Computed values

amorphous In-Ga-Zn oxide (In:Ga:Zn = 1:3:2), O atom (bonded to 1 In and 3 Ga at 1.86 to 2.30 Å), defect-free, quenched sample 1 / r²SCAN with semicore states (remark: such values missed their lab check; a learned potential made the glass; the sign means little, as η is near 1) / ¹⁷O quadrupolar coupling constant C_Q 2.36 MHz
Si(100)-(2×1), with one F on each dimer atom, Hf atom (in Cl3Hf; bonded to 3 Cl, and to 3 F of the surface) of reacted HfCl4 (split into Cl3FHf (with F from the slab, on F) and Cl (on Si)), coverage 0.85 per nm² / r²SCAN ΔSCF on r²SCAN+rVV10 geometries (remark: not checked against measurements; other products may be lower; less sure for a transition metal in a compound) / Hf 4f7/2 CLS relative to Hf coordinated to 4 Cl in an isolated HfCl4 molecule -0.86 eV / initial-state contribution to the hafnium 4f7/2 chemical shift from hafnium with 4 bonded chlorine neighbours in HfCl4 vapour 0.18 eV / final-state component ΔE_final of the Hf 4f7/2 shift from Hf bonded to 4 Cl in HfCl4 gas -1.04 eV
Al2O3 layer on the (0001) surface of Al0.25Ga0.75N, mean line of the regular Ga atoms inside the Al0.25Ga0.75N in a stack / r²SCAN ΔSCF on HSE06 geometries (remark: one small model of the interface; the glass has partly ordered) / Ga 2p ΔBE, solid (vs. Al0.25Ga0.75N VBM) minus GaCl3 gas (vs. vacuum level) -10.66 eV
pristine copper (111) substrate, surface Cu atom (bonded to 9 Cu, and to Cl of the adsorbate; 0.1 Å above the adsorbate-free surface's top heavy atom; one of 4 alike) beside reacted Si2Cl6 (split into Cl5Si2 (on Cu) and Cl (on Cu)), surface concentration Γ = 1.14 nm⁻² / PBEsol ΔSCF on r²SCAN+rVV10 geometries (remark: its lab check passed, but had no case like this; other products may be lower) / EB(Cu 2p3/2) (EF = 0, calibrated to one experimental line) 932.59 eV / binding energy offset of the copper 2p3/2 photoemission peak from the substrate's own peak -0.22 eV